With ωB97X-D3(BJ), we obtain for gaseous MgCp(tBu) (name: (tert-butyl)(cyclopentadienyl)magnesium) a stockholder (Hirshfeld) charge on Mg of 0.53 e, a Hirshfeld charge of the cyclopentadienyl ligand of -0.21 e and a tBu group charge (Hirshfeld) of -0.32 e. With HSE06 ΔSCF on r²SCAN geometries, we obtain for Cl on Se's site next to In on Zn's site in zinc-blende ZnSe (F-43m) (charge 0, atom: Cl with 3 Zn at 2.37 to 3.02 Å and 1 In at 2.94 Å, part of the defect) (remark: such values missed their lab check, which had only other elements) a ΔE_B(Cl 2p) relative to Cl_Se (q = +1) of -1.20 eV. Calculations on a near-interface V_O–S defect in the a-Al2O3/β-Ga2O3(-201) stack (1.1 Å from interface 1 on the amorphous Al2O3 side) with HSE06 (remark: one site in one model; the passivant doesn't stay bonded at the defect; includes a wider rearrangement of the stack; this method missed its lab check) yield an ε(+4/+2) − E_VBM(β-Ga2O3) of 1.87 eV. Calculations on vacancy-mediated migration of Os in ZrN (Fm-3m) (substituting for N, as a complex with a vacant N site) with RPBE on r²SCAN geometries (remark: the same calculation in r2SCAN missed its lab check) yield a Q at fixed vacancy concentration of 2.89 eV. With r²SCAN ΔSCF on r²SCAN+rVV10 geometries, we obtain for an O atom (in C3H8O3V; bonded to C and V) of the adsorbed product of the step O-VO(OiPr)2* + H2O → O-VO(OH)(OiPr)* + iPrOH (earlier: VO(OiPr)3 binds at O-H and loses OiPr as iPrOH) on α-cristobalite SiO2(101) with 4.9 single silanols per nm² (coverage 0.61 per nm²) (remark: its lab check passed, but had no case like this; the product may have lower forms) an O 1s core-level binding energy (CLBE, from the surface's pre-adsorption vacuum level, aligned to one measured peak) of 537.52 eV, a ΔBE(O 1s) vs. the substrate peak of -0.46 eV, an initial-state term of ΔE_B(O 1s) relative to the substrate line of 0.58 eV and a final-state (screening) contribution to the O 1s binding energy shift from the substrate line of -1.04 eV. Calculations on the dissociation of adsorbed BHF into adsorbed BH and F on Ir(100) with optB88-vdW//rev-vdW-DF2 (remark: not checked against measurements) yield a reaction energy with each species adsorbed separately of 0.03 eV. With r²SCAN+rVV10 on rescaled rev-vdW-DF2 geometries, we obtain for oxygen diffusion from below toward the W(110) surface (O adlayer at 5.3 at./nm² (3 at./cell), only the most weakly held atom starting below the surface, from its energetically preferred site within a depth of 2.15 Å to its preferred surface site) (remark: not checked against measurements; metastable, as a structure with another adatom moved lies lower; the saddle leads to a state with another adatom moved; not the effective barrier, as the route passes a lower minimum that would trap the atom) an energy of the saddle point relative to the starting site, without zero-point energy of 0.03 eV. With DD-PBE0 on HSE06 geometries, we obtain for the Cd_{Ga}–Cd_{Ga} center in GaN (defect charge +1, electron spin 3/2, point symmetry ~C1) a combined contribution of all cadmium atoms to the net spin magnetisation of 0.13 electrons, a combined contribution of all gallium atoms to the net spin magnetisation of -0.07 electrons and a combined contribution of all nitrogen atoms to the net spin magnetisation of 2.94 electrons. With harmonic transition-state theory on rev-vdW-DF2, we obtain for the reaction Sc(MeCp)3* → Sc(cyclo[C(CH2)CHCHCHCH])(MeCp)2* + H* on Al/Sc-terminated Al3Sc(111) precovered with 6.9 H per nm² (2.03 nm² of surface per periodic cell) (remark: this method missed its lab check on clean surfaces' barriers; the barrier may be too high, as the path starts above the reactants' lowest state; the search may have missed a lower arrangement of the layer; any barrier to entering the layer is left out; may be too fast, as any rise to the separated fragments isn't counted) a log10 of the probability of reaction per impinging gas molecule at 300 °C, provided the layer does not block it of -7.0. Calculations on the Mg_{Hf}–W_{Hf} center in HfZrO4 (Pc) (polar orthorhombic phase, Hf and Zr in alternate (001) planes, charge -2, spin 1, about C1 symmetry, nucleus: Zr with 7 O at 2.03 to 2.26 Å, 3.4 Å from the atom with the most spin) with DD-PBE0 on HSE06 geometries (remark: hardly checked against measurements for such a metal; the isotropic part is numerically unsure by about 3 MHz; the isotropic part lacks core polarization) yield an a_iso(⁹¹Zr) of -8.38 MHz. With rev-vdW-DF2, we obtain for the band of the Si-O stretch of OH bonded to Si (4 modes per cell) at the reacting site after the step O-H* + MoO2Cl2 → O-MoO2Cl* + HCl on Si(111), with one OH on each top Si atom (1.2 nm² cell) (remark: an idealized termination; the product may have lower forms) a ⟨d⟩ of the stretching bonds of 1.677 angstrom. Calculations on Ti_{i} migration in TaN (P-62m) with RPBE on r²SCAN geometries (remark: not checked against measurements) yield an energy barrier for migration parallel to [001] of 0.98 eV and a barrier to long-range 3D migration of 1.05 eV. With DD-r²SCAN, we obtain for Cu on Ga's site in zinc-blende GaP (F-43m) (net spin 1 μB at charge -1 and 0 μB at charge -2) (remark: from an extrapolated curve; such barriers missed their lab check, and real ones can be far lower) a classical hole trapping barrier from configuration-coordinate potential energy curves, defect charge -2 before capture of 1.25 eV. With rev-vdW-DF2//r²SCAN+rVV10, we obtain for the ligand transfer F* + AlCl(CH3)2 → Cl* + AlF(CH3)2, which hands Cl to a top Zr atom (originally bonded to 5 F and 3 O; already with 1 Cl in place of as many F) on fluorinated m-ZrO2(-111), F areal density 18.0 × 10¹⁴ cm⁻² (simulation cell with a 1.33 nm² cross-section parallel to the surface) (remark: not checked against measurements; the starting surface has a lower form; the surface is metastable, as it has a lower form) a most strongly bound state energy found, relative to the isolated reactants of -1.57 eV. With r2SCAN, we obtain for Si on Nb's site in amorphous NbN (mean over sites) (remark: not checked against measurements; a learned potential made the glass; some hops end in hardly any well; sites were chosen for an easy hop of the host's atom) a vacancy exchange barrier with a neighboring Nb vacancy of 1.27 eV. Calculations on the ligand transfer F* + TiBr4 → Br* + TiFBr3, which hands Br to a top Ga atom (originally bonded to 3 F and 2 O) on (010) surface of fluorinated β-Ga2O3, 11.6 F atoms/nm² (simulation cell with a 1.37 nm² cross-section parallel to the surface) with r²SCAN+rVV10 (remark: the surface is metastable, as it has a lower form) yield a ZPVE correction to the activation barrier from the adsorbed state of 0.01 eV, a ΔZPE of the transition state relative to the separated reactants of 0.03 eV, a zero-point energy change upon adsorption prior to reaction of 0.02 eV and a change in zero-point energy from the separated reactants to the separated products of 0.01 eV. With PBEsol, we obtain for the band of the In-O stretch of O bonded to In and Mo (mixed with the skeletal bend at Mo bonded to As, Cl and two O; skeletal bend at In bonded to three As and O; one mode per cell) at the reacting site after the step MoO2Cl2 → MoO2Cl* + Cl* on bare InAs(110) surface (cell covering 1.6 square nanometres) (remark: the product may have lower forms) a ⟨d⟩ of the stretching bonds of 2.441 angstrom. Calculations on an O atom (bonded to 1 Ga and 3 Zn; 2.68 Å from the defect) at an O vacancy holding one H (charge +1; as H on metal; the missing O was bonded to 3 Ga; nearest metals Ga at 1.8 Å, Ga at 1.9 Å, Ga at 2.5 Å, Zn at 3.4 Å and Zn at 3.6 Å) in amorphous Ga-Zn oxide (Ga:Zn = 1:2) with LAK on r²SCAN geometries (remark: such values missed their lab check; a learned potential made the glass; includes a lasting rearrangement of the glass) yield a C_Q (e²qQ/h) of ¹⁷O of -2.46 MHz. With harmonic transition-state theory on r²SCAN+rVV10//rev-vdW-DF2, we obtain for Ni(CH2CHCH2)2* → Ni(CH2CHCH2)* + CH2CHCH2* on Ni/Si-terminated NiSi(111) with 2.6 Si/nm² preadsorbed (1.16 nm² of surface per periodic cell) (remark: the same calculation in rev-vdW-DF2 missed its lab check on clean surfaces' barriers; may be too fast, as any rise to the separated fragments isn't counted) a 200 °C forward rate constant, log10(k/s⁻¹) of 7.9, a 300 °C forward rate constant, log10(k/s⁻¹) of 8.8, a 400 °C forward rate constant, log10(k/s⁻¹) of 9.4 and a log10 of the probability of reaction per surface impingement from the gas at 300 °C of 0.0. Calculations on the etch step ClF3(g) → ClF2 (on 1 S and 1 Zn) + F (on 1 Zn) (ClF3 breaking its Cl-F bond) on bare zinc-blende ZnS(110) (simulation cell with a 1.22 nm² cross-section parallel to the surface) with RPBE//r²SCAN+rVV10 (remark: not checked against measurements; a barrierless path may exist) yield an E_a from the adsorbed state of 0.25 eV, an energy of the transition state relative to the isolated reactants of -0.21 eV and a reverse activation barrier, E_a,rev of 0.43 eV. Calculations on gaseous WFCl4 (name: tetrachlorofluorotungsten) with binary-encounter-Bethe (BEB) theory on G0W0 levels//ωB97X-D3(BJ) (remark: not checked against measurements) yield a total electron-impact ionization cross section at 70 eV of 19.0 Å², a total electron-impact ionization cross section at 100 eV of 18.5 Å², a total electron-impact ionization cross section at 200 eV of 14.6 Å², a total electron-impact ionization cross section at 500 eV of 8.58 Å² and a total electron-impact ionization cross section at 1000 eV of 5.20 Å². Calculations on the intermediate formed during Al–N scission of the AlN model cluster Al(OH)2(H2O)-NHAl(OH)2(H2O) by aqueous HBr (3 further explicit waters, etchant at 1 mol/L, its parts already together, a path on which the metal first binds the new group; at this point: with the bond whole and a new group other than water on the metal) with ωB97M-V/SMD//B3LYP-D4 yield a Wiberg bond order (WBO) of the aluminum–nitrogen bond to the leaving group of 0.43, a net atomic charge of the aluminum centre from intrinsic atomic orbitals of 1.30 e, an IAO-derived partial atomic charge on the N being displaced of -1.04 e and a WBI(Al–Br, new bond) of 0.56. Calculations on a Ga atom (bonded to 4 O; 3.76 Å from the defect) at interstitial H (charge -1; as a hydroxyl; nearest metals Ga at 2.5 Å, In at 2.6 Å, Zn at 2.6 Å, Zn at 3.0 Å and In at 3.1 Å) in amorphous In-Ga-Zn oxide (In:Ga:Zn = 3:2:1) with r2SCAN (remark: such values missed their lab check; a learned potential made the glass; it may ionize in a larger cell; metals trap two of the electrons, and in HSE06 such forms are almost never as stable as charge +1; includes a lasting rearrangement of the glass) yield a ⁷¹Ga quadrupole coupling constant (C_Q) of 16.5 MHz and an EFG asymmetry parameter η of 0.27. With r²SCAN+rVV10, we obtain for the reaction H2O → OH* + H* (dissociative adsorption) on clean copper (110) surface (cell cross-section 1.08 nm² parallel to the surface) a Bader atomic charge Q(O) of the reacting atom in the transition-state structure of -1.15 e and a Bader atomic charge Q(H) of the reacting atom in the transition-state structure of 0.12 e. With ωB97M-V/SMD//B3LYP-D4, we obtain for Ga–As oxidation by Cl2(aq) in GaAs modeled as the Ga(OH)2(H2O)-AsH2 cluster (3 additional explicit water molecules, 1 M etchant, stepwise oxidation) (remark: this method missed its lab check; includes the metal's uptake of water; the metal may hold too few waters) an electronic energy of the reactant complex relative to the isolated reactants of -64.4 kJ mol⁻¹, an electronic energy of the intermediate relative to the separated reactants (with the bond whole and no new group other than water on the metal after the oxidant has split) of -275.9 kJ/mol, an electronic energy of the second transition state relative to the separated reactants (Ga-Cl forms and Ga-As breaks) of -269.0 kJ/mol and a product complex (PC) electronic energy relative to infinitely separated reactants of -380.2 kJ mol⁻¹. With r²SCAN on r²SCAN+rVV10 geometries, we obtain for 2H-stacked MoS2 (P63/mmc) in which vanadium substitutes for 3.12% of the molybdenum atoms (impurity density 5.8×10²⁰ cm⁻³) (bulk layered structure, periodically repeated neutral impurities, r2SCAN+rVV10 lattice of the pure host, spin-orbit coupling not included) (remark: the same calculation in HSE06 missed its lab check) a computed change in E_g on adding as many holes to the undoped host in jellium of 0.007 eV, an optical effective mass of the undoped host with the same number of holes in a jellium background of 0.848 mₑ and an unscreened plasma energy E_p of the host crystal with the same hole density compensated by jellium instead of dopant ions of 0.968 eV. Calculations on Al-substituted N site in an a-Ta2O5 stack with TiN(001) electrodes on both sides and 5.2 more O per square nanometre (1.5 Å from the electrode's outermost atomic layer at interface 1, bonded to 5 Ti, 8.6×10¹³ cm⁻²) with PBEsol (remark: one site in one model; the defect moves or rebonds away from this site; includes a wider rearrangement of the stack; only its sign was checked against measurements) yield a change in the barrier to electrons at the gate electrode (positive when the effective work function goes up) of -0.46 eV. With HSE06, we obtain for a Cl_{S} center in Ge4SeS3 (P-1) (ordered compound, not a random alloy, Wyckoff site 2i, 3 × Ge at d_avg = 2.44 Å) (remark: this method missed its lab check) a highest stable charge state of 1 e and a lowest stable charge state of -1 e. With r²SCAN+rVV10, we obtain for hexagonal Al0.75Sc0.25N (layered, basal planes fixed flat) with site occupancies of 2.08% Hf (cation) and 2.08% C (anion) (relaxed lattice parameters and positions (zero stress), one Al35Sc12HfCN47 SQS, no configurational averaging) an average AIM (Bader) charge of Al of 2.51 e, an average AIM (Bader) charge of Sc of 1.88 e, an average AIM (Bader) charge of Hf of 2.29 e, an average AIM (Bader) charge of N of -2.34 e and an average AIM (Bader) charge of C of -2.91 e. With RPBE//rev-vdW-DF2, we obtain for OH(ads) → H(ads) + O(ads) on Mo3Si(110) (Si termination) with 11.8 O nm⁻² preadsorbed (1.35 nm² of surface per periodic cell) (remark: the layer has a lower arrangement that the search missed; the surface itself rearranges; the layer rearranges into a higher form than its reference, and a lower one may exist) a ΔE_a,app (covered − clean), with gas-phase reference states of 0.24 eV. With ωB97M-V/SMD//B3LYP-D4, we obtain for the aqueous cleavage of the Si-O bond of SiF3-OSiH3 (a cluster model of SiO2) by NH2OH (by its O) (3 further explicit waters, etchant at 1 mol/L, associative path) (remark: this method missed its lab check) a ΔG‡ component at 25 °C from the electronic energy in vacuum of 63.6 kJ mol⁻¹, a ΔΔG‡_solv (continuum model, 25 °C) of -41.5 kJ mol⁻¹, a zero-point vibrational energy (ZPVE) contribution to the Gibbs energy of activation at 25 °C of 3.2 kJ mol⁻¹, a finite-temperature enthalpy correction to the Gibbs free energy barrier (without ZPVE) at 25 °C of -8.3 kJ mol⁻¹ and an entropy term (-TΔS) of the free energy barrier at 25 °C of 20.0 kJ mol⁻¹. With r²SCAN+rVV10, we obtain for the reaction O-H* + TiCl4 → O-TiCl3* + HCl (first ligand exchange) on bixbyite-structure Y2O3(111) surface hydroxylated with 3.1 bridge-bonded OH per nm² (cell cross-section 1.94 nm² parallel to the surface) a difference in zero-point energy between the transition state and the adsorbed state of -0.12 eV, a ZPE(TS) − ZPE(separated reactants) of -0.08 eV and a ZPE shift of the initial-state adsorption energy (before reaction) of 0.05 eV.